Calculated properties

AlB4N5 in R3m, no. 160 / DFT (PBE) / lattice constant a 2.681 Å / lattice constant c 33.03 Å / density 3.398 g/cm³ / mean distance to the nearest neighbour 1.576 Å
In4Cu7Pd in P-3m1, no. 164, -1% uniaxial strain along [11-20] / DFT (PBEsol) / lattice constant a 4.367 Å / lattice constant c 10.84 Å / density 9.472 g/cm³ / mean distance to the nearest neighbour 2.613 Å / shortest distance from Cu to its first shell of neighbours 2.583 Å / longest distance from Cu to its first shell of neighbours 3.204 Å